elementary step CHOH* + * → HCO* + H* on Mo(321) | RPBE//rev-vdW-DF2 | activation energy (E<sub>a</sub>) relative to the adsorbed reactant state 0.50 eV
the reaction CHC(C)OH* → CHC(C)O* + H* on Cu(111) | r2SCAN+rVV10//rev-vdW-DF2 (remark: the same calculation in rev-vdW-DF2 missed its lab check) | activation energy (E<sub>a</sub>) relative to the adsorbed reactant state 1.80 eV
the reaction N2H4* → 2 NH2* on Rh(111) precovered with 7.9 NH per nm², 1.01 nm² cell | r2SCAN+rVV10//rev-vdW-DF2 (remark: the same calculation in rev-vdW-DF2 missed its lab check on clean surfaces' barriers; the layer rearranges into a higher form than its reference, and a lower one may exist; the barrier may be too high, as the path starts above the reactants' lowest state; the slab's lower magnetic state isn't used) | activation energy (E<sub>a</sub>) relative to the adsorbed reactant state 0.84 eV | E<sub>a</sub> of the reverse step, with the products adsorbed apart as the reference 1.30 eV
the reaction H2* → 2 H* on Ru(10-15) | r2SCAN+rVV10//rev-vdW-DF2 (remark: the same calculation in rev-vdW-DF2 missed its lab check; it probably has a faster way to split) | activation energy (E<sub>a</sub>) relative to the adsorbed reactant state 0.07 eV | E<sub>TS</sub> − E(gas-phase reactant) -0.69 eV
H loss from adsorbed CNH to give CN* and H* on β-Mo<sub>2</sub>N(001) with Mo/N termination | RPBE//rev-vdW-DF2 (remark: the program warned about an electronic state) | activation energy (E<sub>a</sub>) relative to the adsorbed reactant state 0.85 eV
N–O bond scission of NO* to N* + O* over the Co/Si termination of CoSi(100) | optB88-vdW//rev-vdW-DF2 (remark: the same calculation in rev-vdW-DF2 missed its lab check) | activation energy (E<sub>a</sub>) relative to the adsorbed reactant state 0.87 eV
I atom transfer from adsorbed AlFI<sub>3</sub> to the Al-terminated Al<sub>3</sub>Ti(110) surface, leaving AlFI<sub>2</sub>* | optB88-vdW//rev-vdW-DF2 (remark: the same calculation in rev-vdW-DF2 missed its lab check) | activation energy (E<sub>a</sub>) relative to the adsorbed reactant state 0.58 eV
cleavage of hydrogen from surface-bound CH<sub>2</sub>CHC, with CHCHC and H both staying adsorbed, on C54-TiSi<sub>2</sub>(111) terminated by silicon | RPBE//rev-vdW-DF2 | activation energy (E<sub>a</sub>) relative to the adsorbed reactant state 1.07 eV
the reaction CCHCHCCHC* → CHCCHCHC* + C* on Ir(111) | optB88-vdW//rev-vdW-DF2 (remark: the same calculation in rev-vdW-DF2 missed its lab check) | activation energy (E<sub>a</sub>) relative to the adsorbed reactant state 1.27 eV
SiCl<sub>2</sub>OC(CH<sub>3</sub>)(CHC(CH<sub>3</sub>)(O))* → acac* + SiCl<sub>2</sub>* on Ni/Si-terminated NiSi(111), acac: acetylacetonate | r2SCAN+rVV10//rev-vdW-DF2 (remark: the same calculation in rev-vdW-DF2 missed its lab check; the surface itself rearranges) | activation energy (E<sub>a</sub>) relative to the adsorbed reactant state 1.22 eV
SiFN(CH<sub>3</sub>)<sub>2</sub>(ads) → N(CH<sub>3</sub>)<sub>2</sub>(ads) + SiF(ads) on Si-terminated t-MoSi<sub>2</sub>(112) | rev-vdW-DF2 (remark: this method missed its lab check; the surface itself rearranges; the top lies below the separated reactants or products) | activation energy (E<sub>a</sub>) relative to the adsorbed reactant state 0.14 eV
I atom transfer from adsorbed MoOI<sub>3</sub> to the Si-terminated Mo<sub>3</sub>Si(110) surface, leaving MoOI<sub>2</sub>* | r2SCAN+rVV10//rev-vdW-DF2 (remark: the same calculation in rev-vdW-DF2 missed its lab check) | activation energy (E<sub>a</sub>) relative to the adsorbed reactant state 0.29 eV